[DFT (r2SCAN)] cubic Sc₂O₃, Zr substituting for Sc adjacent to interstitial H, C1 geometry, q = 0: defect bond length d_H-Zr from a single-k-point calculation in the 80-site supercell = 2.015 angstrom, total spin magnetic moment = 0 μ_B